DFT results

We ran SCAN on ZnGeAsP [I212121] (remark: doubtful: it includes the strain energy of another functional's geometry) and found that its mixing energy relative to ZnGeAs2 and ZnGeP2 in the I-42d structure is 7.152 meV per atom.